Sr24MnHf3O32 (Pm-3m)
functional: r²SCAN
remark: the magnetic order is undecided
magnetic moment: 0.1 μ_B/atom

Cu2BeSiSe4 (I-42m)
functional: r²SCAN
magnetic moment: 0.0 μ_B/atom

Co3Ga (P63/mmc)
functional: r²SCAN
magnetic moment: 1.2 μ_B/atom

Hf$_5$N$_6$Zr (C2/m, monoclinic)
functional: r²SCAN
magnetic moment: 0.0 μ_B/atom

Cs$_3$O$_4$ (Fdd2, orthorhombic)
functional: r²SCAN
remark: the magnetic order is undecided
magnetic moment: 0.1 μ_B/atom

Fe$_4$Ge$_2$Y (Pnnm, orthorhombic)
functional: r²SCAN
magnetic moment: 1.4 μ_B/atom

HfMoSb$_4$ (Cm, monoclinic)
functional: r2SCAN+rVV10
magnetic moment: 0.0 μ_B/atom

AlW (Fd$\bar{3}$m, cubic)
functional: r²SCAN
magnetic moment: 0.0 μ_B/atom